At the Boltzmann equation in the hybrid HSE06 level, tetragonal SnMgRb2Te4 [I-42m] (temperature: 300) shows a direction-averaged lattice thermal conductivity κ_lat at 300 K from the HSE06 phonon BTE of 0.76 W m-1 K-1, a κL along the lowest-κ direction at 300 K (HSE06, BTE) of 0.46 W m-1 K-1, a max-to-min anisotropy ratio of the phonon thermal conductivity at 300 K from HSE06 BTE calculations of 2.98, a phonon ⟨Γ/ω⟩ at 300 K (HSE06, BTE) of 2.97 % and a ratio of coherences' conductivity κC to total lattice thermal conductivity at 300 K (Boltzmann equation, HSE06) of 10.19 %.
According to DFT-r2SCAN, hexagonal BeLi3Na3O4 [P6_3mc] has a calculated Eg of 4.55 eV.
At the Boltzmann equation in the hybrid HSE06 level, triclinic CsInTeO3BrCl [P-1] (temperature: 300) shows a direction-averaged lattice thermal conductivity κ_lat at 300 K from the HSE06 phonon BTE of 0.48 W m-1 K-1, a κL along the lowest-κ direction at 300 K (HSE06, BTE) of 0.31 W m-1 K-1, a max-to-min anisotropy ratio of the phonon thermal conductivity at 300 K from HSE06 BTE calculations of 2.26, a phonon ⟨Γ/ω⟩ at 300 K (HSE06, BTE) of 7.12 % and a ratio of coherences' conductivity κC to total lattice thermal conductivity at 300 K (Boltzmann equation, HSE06) of 33.21 %.
At the DFT-r2SCAN level, the (012) surface of orthorhombic ordered W0.5Mo0.5B2 [Pmmn] shows an electron work function of 4.59 eV.